Task: estimate the PBEsol result for Mo solute at the (101̄3)[12̄10] STGB in hcp Ru (1.5 solute atoms per nm²) (remark: the same calculation in r2SCAN missed its lab check).
Answer: min. E_seg, E(most stable segregation site) − E(most stable site in bulk Ru) -0.28 eV